Computed values

r2SCAN+rVV10 gives C19H13N3 (P-1) a mean Bader effective charge QB of C of 0.04 e and a mean Bader effective charge QB of H of 0.05 e.